Calculated properties

Compound; Functional; Remark; Result
amorphous Zr13Ti11.7Si8.7O66.7; r2SCAN+rVV10; a learned potential made the glass; "harmonic specific heat at 100 K 0.212 J/(g K); harmonic specific heat at 150 K 0.337 J/(g K); harmonic specific heat at 200 K 0.436 J/(g K); harmonic specific heat at 250 K 0.513 J/(g K); harmonic specific heat at 300 K 0.572 J/(g K); harmonic specific heat at 400 K 0.652 J/(g K)"
amorphous Sb28Si27Se35Te10; r2SCAN+rVV10; a learned potential made the glass; "harmonic specific heat at 100 K 0.194 J/(g K); harmonic specific heat at 150 K 0.233 J/(g K); harmonic specific heat at 200 K 0.256 J/(g K); harmonic specific heat at 250 K 0.270 J/(g K); harmonic specific heat at 300 K 0.279 J/(g K); harmonic specific heat at 400 K 0.289 J/(g K)"
amorphous Si32.2Zn1.7O66.1; r2SCAN+rVV10; a learned potential made the glass; "harmonic specific heat at 100 K 0.259 J/(g K); harmonic specific heat at 150 K 0.404 J/(g K); harmonic specific heat at 200 K 0.526 J/(g K); harmonic specific heat at 250 K 0.629 J/(g K); harmonic specific heat at 300 K 0.716 J/(g K); harmonic specific heat at 400 K 0.850 J/(g K)"
amorphous Hf–Al–O–N (31.6 at.% Hf, 7.9 at.% Al, 31.5 at.% O and 29 at.% N); r2SCAN+rVV10; a learned potential made the glass; "harmonic specific heat at 500 K 0.325 J/(g K); harmonic specific heat at 600 K 0.337 J/(g K)"
amorphous Zr56Ba44 oxide; r2SCAN+rVV10; a learned potential made the glass; "harmonic specific heat at 500 K 0.430 J/(g K); harmonic specific heat at 600 K 0.441 J/(g K)"
amorphous Hf19.1Nb9.4Y3.9O67.6; r2SCAN+rVV10; a learned potential made the glass; "harmonic specific heat at 100 K 0.137 J/(g K); harmonic specific heat at 150 K 0.205 J/(g K); harmonic specific heat at 200 K 0.259 J/(g K); harmonic specific heat at 250 K 0.299 J/(g K); harmonic specific heat at 300 K 0.329 J/(g K); harmonic specific heat at 400 K 0.367 J/(g K)"
amorphous GeSb2Te4; r2SCAN+rVV10; a learned potential made the glass; "harmonic specific heat at 100 K 0.176 J/(g K); harmonic specific heat at 150 K 0.194 J/(g K); harmonic specific heat at 200 K 0.201 J/(g K); harmonic specific heat at 250 K 0.205 J/(g K); harmonic specific heat at 300 K 0.207 J/(g K); harmonic specific heat at 400 K 0.209 J/(g K)"
amorphous W62Zr21N17; r²SCAN; "a learned potential made the glass; some cells are partly ordered"; "harmonic specific heat at 500 K 0.176 J/(g K); harmonic specific heat at 600 K 0.178 J/(g K)"
amorphous Al27.6Hf4.6Zr3.5Y2.7O61.6; r2SCAN+rVV10; a learned potential made the glass; "harmonic specific heat at 500 K 0.685 J/(g K); harmonic specific heat at 600 K 0.717 J/(g K)"
amorphous GaGe3Se6; r2SCAN+rVV10; a learned potential made the glass; "harmonic specific heat at 100 K 0.224 J/(g K); harmonic specific heat at 150 K 0.269 J/(g K); harmonic specific heat at 200 K 0.291 J/(g K); harmonic specific heat at 250 K 0.303 J/(g K); harmonic specific heat at 300 K 0.310 J/(g K); harmonic specific heat at 400 K 0.318 J/(g K)"
TaCoAlSi glass (atomic ratio Ta:Co:Al:Si = 61:22:9:8); r²SCAN; "a learned potential made the glass; some cells are partly ordered"; "harmonic specific heat at 100 K 0.124 J/(g K); harmonic specific heat at 150 K 0.153 J/(g K); harmonic specific heat at 200 K 0.168 J/(g K); harmonic specific heat at 250 K 0.177 J/(g K); harmonic specific heat at 300 K 0.182 J/(g K); harmonic specific heat at 400 K 0.187 J/(g K)"
amorphous Fe37B32Co31; r²SCAN; a learned potential made the glass; "harmonic specific heat at 500 K 0.542 J/(g K); harmonic specific heat at 600 K 0.554 J/(g K)"
amorphous Zn19.3In13Zr9.6O58.1; r2SCAN+rVV10; a learned potential made the glass; "harmonic specific heat at 500 K 0.499 J/(g K); harmonic specific heat at 600 K 0.512 J/(g K)"
amorphous Zr17.5Bi14Nb3.5O64.9; r2SCAN+rVV10; a learned potential made the glass; "harmonic specific heat at 500 K 0.384 J/(g K); harmonic specific heat at 600 K 0.395 J/(g K)"
amorphous InGeAsSe (atomic ratio In:Ge:As:Se = 5:9:5:81); r2SCAN+rVV10; a learned potential made the glass; "harmonic specific heat at 100 K 0.222 J/(g K); harmonic specific heat at 150 K 0.261 J/(g K); harmonic specific heat at 200 K 0.280 J/(g K); harmonic specific heat at 250 K 0.291 J/(g K); harmonic specific heat at 300 K 0.297 J/(g K); harmonic specific heat at 400 K 0.303 J/(g K)"
amorphous Al47Si29P15Li9 oxide; r2SCAN+rVV10; a learned potential made the glass; "harmonic specific heat at 100 K 0.267 J/(g K); harmonic specific heat at 150 K 0.432 J/(g K); harmonic specific heat at 200 K 0.572 J/(g K); harmonic specific heat at 250 K 0.688 J/(g K); harmonic specific heat at 300 K 0.783 J/(g K); harmonic specific heat at 400 K 0.923 J/(g K)"
amorphous Mo58N24Si12B6; r²SCAN; a learned potential made the glass; "harmonic specific heat at 500 K 0.365 J/(g K); harmonic specific heat at 600 K 0.373 J/(g K)"
amorphous GaSiSbTe (atomic ratio Ga:Si:Sb:Te = 27:19:8:46); r2SCAN+rVV10; a learned potential made the glass; "harmonic specific heat at 500 K 0.263 J/(g K); harmonic specific heat at 600 K 0.265 J/(g K)"
amorphous Sn24.5Zn13.2O62.3; r2SCAN+rVV10; a learned potential made the glass; "harmonic specific heat at 100 K 0.174 J/(g K); harmonic specific heat at 150 K 0.256 J/(g K); harmonic specific heat at 200 K 0.319 J/(g K); harmonic specific heat at 250 K 0.367 J/(g K); harmonic specific heat at 300 K 0.401 J/(g K); harmonic specific heat at 400 K 0.445 J/(g K)"
amorphous Zr17.2La10.2Y9.1O63.4; r2SCAN+rVV10; a learned potential made the glass; "harmonic specific heat at 500 K 0.473 J/(g K); harmonic specific heat at 600 K 0.486 J/(g K)"
amorphous MoWBN (atomic ratio Mo:W:B:N = 37:13:40:10); r²SCAN; a learned potential made the glass; "harmonic specific heat at 500 K 0.340 J/(g K); harmonic specific heat at 600 K 0.352 J/(g K)"
amorphous Ta52Zn19Ti17Ge12 oxide; r2SCAN+rVV10; a learned potential made the glass; "harmonic specific heat at 100 K 0.155 J/(g K); harmonic specific heat at 150 K 0.228 J/(g K); harmonic specific heat at 200 K 0.285 J/(g K); harmonic specific heat at 250 K 0.329 J/(g K); harmonic specific heat at 300 K 0.361 J/(g K); harmonic specific heat at 400 K 0.405 J/(g K)"
amorphous Si–Y–Al–O–N (29.6 at.% Si, 5.1 at.% Y, 1.8 at.% Al, 51.4 at.% O and 12.1 at.% N); r2SCAN+rVV10; a learned potential made the glass; "harmonic specific heat at 100 K 0.224 J/(g K); harmonic specific heat at 150 K 0.359 J/(g K); harmonic specific heat at 200 K 0.474 J/(g K); harmonic specific heat at 250 K 0.571 J/(g K); harmonic specific heat at 300 K 0.651 J/(g K); harmonic specific heat at 400 K 0.772 J/(g K)"
amorphous La46Hf37Zr17 oxide; r2SCAN+rVV10; a learned potential made the glass; "harmonic specific heat at 500 K 0.364 J/(g K); harmonic specific heat at 600 K 0.373 J/(g K)"
FeWB glass (atomic ratio Fe:W:B = 71:5:24); r²SCAN; a learned potential made the glass; "harmonic specific heat at 500 K 0.453 J/(g K); harmonic specific heat at 600 K 0.462 J/(g K)"
amorphous Hf–Sc–Al–O–N (28.2 at.% Hf, 7.3 at.% Sc, 4.8 at.% Al, 29.8 at.% O and 29.8 at.% N); r2SCAN+rVV10; a learned potential made the glass; "harmonic specific heat at 500 K 0.345 J/(g K); harmonic specific heat at 600 K 0.358 J/(g K)"
amorphous Al21.4Hf15.5O63.1; r2SCAN+rVV10; a learned potential made the glass; "harmonic specific heat at 500 K 0.494 J/(g K); harmonic specific heat at 600 K 0.515 J/(g K)"
amorphous Al32.6Hf6.2O61.2; r2SCAN+rVV10; a learned potential made the glass; "harmonic specific heat at 100 K 0.171 J/(g K); harmonic specific heat at 150 K 0.293 J/(g K); harmonic specific heat at 200 K 0.401 J/(g K); harmonic specific heat at 250 K 0.489 J/(g K); harmonic specific heat at 300 K 0.558 J/(g K); harmonic specific heat at 400 K 0.653 J/(g K)"
amorphous C61Si39 at 2.719 g/cm³; r2SCAN+rVV10; a learned potential made the glass; "harmonic specific heat at 500 K 1.06 J/(g K); harmonic specific heat at 600 K 1.13 J/(g K)"
amorphous Hf28.5Lu5.8O65.7; r2SCAN+rVV10; a learned potential made the glass; "harmonic specific heat at 100 K 0.116 J/(g K); harmonic specific heat at 150 K 0.170 J/(g K); harmonic specific heat at 200 K 0.212 J/(g K); harmonic specific heat at 250 K 0.244 J/(g K); harmonic specific heat at 300 K 0.267 J/(g K); harmonic specific heat at 400 K 0.296 J/(g K)"
FeCoB glass (atomic ratio Fe:Co:B = 58:18:24); r²SCAN; a learned potential made the glass; "harmonic specific heat at 500 K 0.512 J/(g K); harmonic specific heat at 600 K 0.522 J/(g K)"
amorphous Ge22Se39Te39; r2SCAN+rVV10; a learned potential made the glass; "harmonic specific heat at 100 K 0.191 J/(g K); harmonic specific heat at 150 K 0.221 J/(g K); harmonic specific heat at 200 K 0.235 J/(g K); harmonic specific heat at 250 K 0.243 J/(g K); harmonic specific heat at 300 K 0.247 J/(g K); harmonic specific heat at 400 K 0.252 J/(g K)"